{"compound": "Nb5Te4", "space_group": "I4/m", "system": "-1% (001) biaxial strain", "method": "r2SCAN", "density of states within about 0.2 eV of the Fermi energy [states/eV per atom]": 0.596, "total energy per atom referenced to zero strain [meV/atom]": 2.286, "mean in-plane normal stress in the tension-positive convention [GPa]": -1.463}
{"compound": "Mg2Zn2SeTe3", "space_group": "P-4m2", "method": "PBEsol0", "strong optical absorption onset E_onset at 10 μm⁻¹ [eV]": 3.832, "R(589 nm) [%]": 17.72, "refractive index at 589 nm": 2.454, "extinction coefficient at 589 nm": 0.000, "refractive index at 193 nm": 2.385, "extinction coefficient at 193 nm": 2.438}